| formula | system | theory | remark | result |
|---|---|---|---|---|
| hydroxylated (-111) surface of monoclinic HfO₂ (2.3 terminal OH/nm², 2.3 bridging OH/nm², 2.3 H₂O/nm²) | C atom (in C4H10AlO; bonded to 3 H and C; one of 2 alike) of the adsorbed product of the step O-H* + AlMe2(OiPr) → O-AlMe(OiPr)* + CH4, coverage 0.76 × 10¹⁴ cm⁻² | r2SCAN ΔSCF on r2SCAN+rVV10 geometries | not checked against measurements; the product may have lower forms | C 1s XPS chemical shift vs. C bonded to 3 H and one C in gaseous Me2Al(OiPr) -0.64 eV; initial-state part of the C 1s shift (relative to C bonded to 3 H and C in gaseous AlMe2(OiPr)) 0.45 eV; final-state relaxation contribution to the C 1s core-level shift, referenced to C bonded to 3 H and C in the free AlMe2(OiPr) molecule -1.09 eV |
| α-Al₂O₃(0001) after hydroxylation, with 5.1 OH/nm² in terminal and 5.1 OH/nm² in bridging positions | C atom (in C9H17N2Zr; bonded to H, 2 C and Zr; one of 5 alike) of the adsorbed product of the step O-H* + ZrCp(NMe2)3 → O-Zr(C5H5)(NMe2)2* + HNMe2, coverage 0.73 × 10¹⁴ cm⁻² | r2SCAN ΔSCF on r2SCAN+rVV10 geometries | not checked against measurements; the product may have lower forms | ΔE_B(C 1s) relative to C(H, 2 C, Zr) in gaseous ZrCp(NMe2)3 0.77 eV; initial-state part of the C 1s shift (relative to C bonded to H, 2 C and Zr in gaseous ZrCp(NMe2)3) 1.43 eV; final-state (screening) part of the C 1s shift (relative to C bonded to H, 2 C and Zr in gaseous ZrCp(NMe2)3) -0.66 eV |
| (101) face of alpha-cristobalite SiO₂ carrying 4.9 hydroxyls per square nanometre as single silanols | C atom (in a molecule with no bond to the surface; bonded to 3 H and C; one of 2 alike) of intact adsorbed iPrOH, coverage 0.61 × 10¹⁴ cm⁻² | r2SCAN ΔSCF on r2SCAN+rVV10 geometries | not checked against measurements | C 1s core-level shift (CLS) relative to C bonded to 3 H and C in gas-phase iPrOH, averaged over 2 such atoms 0.07 eV; initial-state part of the C 1s shift (relative to C bonded to 3 H and C in gaseous iPrOH, a mean over 2 such atoms) 0.71 eV; final-state (screening) part of the C 1s shift (relative to C bonded to 3 H and C in gaseous iPrOH, a mean over 2 such atoms) -0.64 eV |
| bare β-Si3N4(10-10) | C atom (in CH3; bonded to 3 H, and to Si of the surface; one of 2 alike) of reacted AlMe3 (split into CH3Al (on N) and 2 × CH3 (on Si)), coverage 0.76 per nm² | HSE06 ΔSCF on r2SCAN+rVV10 geometries | not checked against measurements; other products may be lower | C 1s binding energy shift relative to C bonded to 3 H and Al in gas-phase trimethylaluminum 0.68 eV |